Calculations on one Ir atom on free-standing pristine graphene, at 2% biaxial tension with RPBE on r2SCAN+rVV10 geometries (remark: the same calculation in r2SCAN+rVV10 missed its lab check) yield a binding energy (at its deepest site, against the free atom, positive if bound) of 0.77 eV and an energy relative to the free atom (at the transition state for passing through) of 5.92 eV.

With r2SCAN+rVV10, we obtain for In/Ta co-substituted Pca2₁ Hf0.5Zr0.5O2 (In on 6.25% of cation sites, Ta on 6.25% of cation sites) (zero stress, one Hf14Zr14In2Ta2O64 special quasirandom structure (SQS)) (remark: not checked against measurements) a mean optical permittivity of 4.93.

Calculations on the reaction Rh(C2H4)2(Cp)* → Rh(cyclo[CCHCHCHCH])(C2H4)2* + H* on Rh(111) precovered with 10.2 O per nm² (periodic surface cell of 1.57 square nanometres) with r2SCAN+rVV10//rev-vdW-DF2 (remark: the same calculation in rev-vdW-DF2 missed its lab check on clean surfaces' barriers; the slab's lower magnetic state isn't used; it binds differently on the clean surface) yield an energy of the transition state less that on the clean surface, both relative to the gas of 0.19 eV.

With r2SCAN-D4//ωB97X-D3(BJ), we obtain for the gas-phase dissociative electron attachment e⁻ + MoO2Me → MoO2 + CH3⁻ (remark: not checked against measurements) a thermochemical threshold energy at 0 K of 3.03 eV.

Calculations on a C atom (in CH3; bonded to 3 H, and to Si of the surface) of reacted GaMe (split into GaHO (with OH from the slab, with no bond to the surface) and CH3 (on Si)) on α-cristobalite SiO2(101) surface with 4.9 single silanol groups per nm² (coverage 0.61 × 10¹⁴ cm⁻²) with r2SCAN on r2SCAN+rVV10 geometries (remark: other products may be lower) yield a Bader charge of C (ground state) of -0.80 e, a Bader charge of C (with the core hole, counting its charge) of -1.46 e and an adsorbate's gain of Bader electrons with the core hole (which overstates the charge transfer) of 0.21.

With ωB97M-V//r2SCAN+rVV10, we obtain for the etch step *OH + *OH → *O + H2O(g) (H2O forming from OH and a neighbouring OH; once the site has reacted with 2 HBr) on pristine monoclinic ZrO2(-111) (in-plane supercell area: 1.33 nm2) (remark: not checked against measurements; other bonds change too; the initial surface may have a lower form) a reaction energy (to the separated products, at the best site found) of 1.37 eV.

With ωB97M-V//ωB97X-D3(BJ), we obtain for the gas-phase dissociative electron attachment e⁻ + ZnMe2(OMe2) → ZnMe(OMe2) + CH3⁻ (remark: not checked against measurements) a thermochemical threshold energy at 0 K of 3.19 eV.

Calculations on regular hafnium-oxygen bond near the interface of amorphous HfO2 on amorphous In3GaZn2O8 (1.7 Å into the amorphous HfO2 from interface 2, total charge 0, reaction: Hf-O + H2 → Hf-H + H-O) with DFT-r2SCAN (remark: one path at one site in one model; not checked against measurements) yield an energy of the initial state relative to the neutral site alone and H2 in the gas of 0.85 eV, an energy of the transition state relative to the neutral site alone and H2 in the gas of 1.99 eV and an energy of the final state relative to the neutral site alone and H2 in the gas of 1.50 eV.

With r2SCAN+rVV10, we obtain for the reaction Ru(EtCp)2 → C14H17Ru* + H* (by C-H scission; Ru(EtCp)2 = bis(ethylcyclopentadienyl)ruthenium) on (0001) surface of ruthenium with all fcc hollow sites occupied by hydrogen atoms (1.01 nm² periodic slab model) (remark: this method missed its lab check on barriers) an activation barrier (from the adsorbed state) of 1.69 eV and a transition-state energy (relative to the separated reactants) of 0.74 eV.

With rev-vdW-DF2, we obtain for solid C2H4Cl6Ge2 (SMILES [Cl][Ge]([Cl])([Cl])[CH2][CH2][Ge]([Cl])([Cl])[Cl]) (molecular crystal, SG P21/c, 2 f.u./primitive cell, hypothetical packing modeled on the Si analog) a mean Ge-Cl bond length of 2.154 Å, a mean Ge-C bond length of 1.965 Å, a shortest intermolecular Cl-Cl contact of 3.33 Å, a shortest intermolecular Ge-Cl contact of 4.17 Å and a shortest intermolecular Cl-C contact of 3.81 Å.

Calculations on ZrAs (Fm-3m) (r2SCAN structure) with LAK + Boltzmann transport with a constant relaxation time (remark: the same calculation in r2SCAN missed its lab check on Hall coefficients for a constant mean free path; the lattice has imaginary phonons at 295 K in one or more functionals) yield an ordinary weak-field Hall coefficient at 295 K (negative if electron-like) of -2.25 ×10⁻¹⁰ m³/C.

With HISS, we obtain for V_N near the Al2O3/GaN(0001) interface (0.9 Å into the GaN from interface 2 (N-face (000-1) GaN against Al2O3), site bonded to 1 Al + 3 Ga) (remark: one site in one model; not converged with the cell's size; the same calculation in HSE06 missed its lab check) an effective correlation energy U (charge +2) of -0.04 eV.

Calculations on gaseous ZrCpMe3 (name: (cyclopentadienyl)trimethylzirconium) with binary-encounter-Bethe (BEB) theory on Hartree-Fock orbitals with an ωB97M-V threshold (remark: not checked against measurements; Hartree-Fock's electronic state may differ from DFT's) yield a total electron-impact ionization cross section at 10 eV of 0.360 Å², a total electron-impact ionization cross section at 12 eV of 1.74 Å², a total electron-impact ionization cross section at 15 eV of 4.08 Å², a total electron-impact ionization cross section at 20 eV of 9.52 Å², a total electron-impact ionization cross section at 30 eV of 17.1 Å² and a total electron-impact ionization cross section at 50 eV of 23.1 Å².

With RPBE//rev-vdW-DF2, we obtain for the reaction Hf(N(CH3)2)2(NH)* → Hf(HN(CH3)2)(N(CH3)2)N* on Hf/N-terminated HfN(100) (remark: the program warned about an electronic state) an activation barrier from the adsorbed reactant of 1.35 eV.

Calculations on LaF4(H2O)3⁻ (aq) (distorted pentagonal bipyramidal, singlet) with ωB97M-V/SMD//B3LYP-D4 with no outer waters yield a lowest Wiberg bond order from La to F of 0.41, a highest Wiberg bond order from La to F of 0.50, a lowest Wiberg bond order from La to water of 0.14 and a highest Wiberg bond order from La to water of 0.17.

With r2SCAN+rVV10, we obtain for wurtzite GaN with Mg on 8.33% of the cation sites and Hf on 8.33% of the cation sites ((0001) film at +2% biaxial strain, one quasi-random Ga40Mg4Hf4N48 cell) a density of 6.147 g/cm³, an effective polar phonon frequency (perpendicular to c) of 515 cm-1 and an effective polar phonon frequency (along c) of 463 cm-1.

With r2SCAN+rVV10//rev-vdW-DF2, we obtain for the reaction Pt(cyclo[CCHCHCHCH])(CH3)3* → Pt(CH3)3* + cyclo[CCHCHCHCH]* on Si-terminated PtSi(011) (axes b < a < c) (remark: the same calculation in rev-vdW-DF2 missed its lab check) an activation barrier from the adsorbed reactant of 0.86 eV.

Calculations on a C atom (bonded to N and 3 C; one of 2 alike) of intact adsorbed SiH2(NHtBu)2 on hydroxylated monoclinic HfO2 (-111) facet with 2.3 terminal OH and 2.3 μ-OH groups per nm² (coverage 0.76 × 10¹⁴ cm⁻²) with r2SCAN+rVV10 yield a bond length C-N of 1.50 Å, a shortest bond length C-C of 1.52 Å, a longest bond length C-C of 1.54 Å and a height above the adsorbate-free surface's top heavy atom of 1.8 Å.

With RPBE ΔSCF on r2SCAN+rVV10 geometries, we obtain for an O atom (bonded to C, and to 3 Mo of the surface) of intact adsorbed EtCOOH on pristine molybdenum (110) substrate (coverage 0.89 × 10¹⁴ cm⁻²) (remark: not checked against measurements) a core-level O 1s binding-energy shift (relative to O bonded to C in gaseous EtCOOH, after adding the adsorbate-free surface's work function) of -1.72 eV.

Calculations on the point defect Mg_i in zincblende GeSi with DFT-HSE06 (remark: a lower state may be missing; a less sure level; may be too deep; this method missed its lab check) yield a transition level above valence band (+2/+1) of 0.77 eV and a transition level below conduction band (+2/+1) of 0.32 eV.

Calculations on an O atom (neighbours Ga at 1.87 Å (which has 4 O), Ga at 1.91 Å (4 O), Ga at 1.91 Å (4 O)) in a-In–Ga–Zn–O with cation ratio In:Ga:Zn = 1:3:6 (pristine structure from quench run 3) with HSE06 ΔSCF on r2SCAN geometries (remark: not checked against measurements; a learned potential made the glass) yield a core-level O 1s binding-energy shift (relative to its element's mean in the defect-free film) of 0.82 eV.

With transition-state theory on optB88-vdW//r2SCAN+rVV10, we obtain for the reaction N-H* + HfCl4 → N-HfCl3* + HCl at a full inhibitor layer of acetic acid (bound by AcOH + NH2* → C2H3O2* + NH3; 4.3 per nm²) on a-Si3N4 with an areal density of 4.3 per nm² for NH2 and 4.3 per nm² for NH (cell footprint 1.16 nm², gas pressure set to 10 Pa) (remark: not checked against measurements; its edge-sharing tetrahedra may be unusually reactive; one patch of a glass that a learned potential made; the slab has a lower form; with estimated vibrations) a Arrhenius activation energy of the reaction from the adsorbed state (250 °C) of 2.09 eV, a log10 of the rate constant of the reaction from the adsorbed state in s⁻¹ (250 °C) of -7.0, a log10 of the reverse rate constant in s⁻¹ (250 °C) of 13.0 and a log10 of the reaction probability per collision (250 °C) of -7.9.

With DFT-PBEsol, we obtain for polar orthorhombic (Pca21) Hf0.5Zr0.5O2 with Ge on 6.25% of the cation sites and uncompensated vacancies on 3.12% of the O sites (stress-free, one quasi-random Hf15Zr15Ge2O62 cell) (remark: not checked against measurements) a mean static permittivity (at fixed strain) of 25.4, a mean optical permittivity of 5.40, a static permittivity along the long axis a (at fixed strain) of 24.3, a static permittivity along b (at fixed strain) of 25.4 and a static permittivity along the polar axis c (at fixed strain) of 26.6.

Calculations on the gas-phase protolysis MoH2Cp2 + N2H4 → MoH2(NH2NH)Cp + CpH with transition-state theory with Eckart tunneling on PW6B95-D3(BJ)//ωB97X-D3(BJ) (remark: the same calculation in ωB97M-V missed its lab check on rates) yield a log10 of the rate constant in cm³ molecule⁻¹ s⁻¹ (100 °C, high-pressure limit) of -37.2, a log10 of the rate constant in cm³ molecule⁻¹ s⁻¹ (200 °C, high-pressure limit) of -32.4, a log10 of the rate constant in cm³ molecule⁻¹ s⁻¹ (300 °C, high-pressure limit) of -29.3 and a log10 of the rate constant in cm³ molecule⁻¹ s⁻¹ (400 °C, high-pressure limit) of -27.0.